Calculated properties

HISS run on V_O–F complex near the m-HfO2(001)/a-SiO2 interface, 0.7 Å into the monoclinic HfO2 from interface 1 (remark: one site in one model; not checked against measurements) finished: E_bind of F (isolated-atom reference, positive = stable against loss of the atom), same charge +1 with and without the atom = 6.98 eV, binding energy (positive if bound) relative to a free F atom (Fermi level at the VBM of monoclinic HfO2) = 2.51 eV, binding energy (positive if bound) relative to a free F atom (Fermi level at mid-gap of monoclinic HfO2) = 5.77 eV